First-principles data

Task: estimate the r2SCAN result for Au impurity at the Sigma 3 (111) symmetric tilt boundary about [1-10] in bcc Mo (substituting for Mo 2.9 Å from the boundary plane, one solute atom per 0.69 nm²) (remark: this method missed its lab check).
Answer: segregation energy from substitutional solution in bulk molybdenum (negative when the solute is bound) -0.32 eV